{"formula": "La2RhBi4", "sg": "P-4m2", "xc": "r²SCAN+rVV10", "formation energy [eV/atom]": -0.77}
{"formula": "cubic iridium ditelluride", "sg": "Pa-3", "xc": "r2SCAN", "formation energy [eV/atom]": -0.25}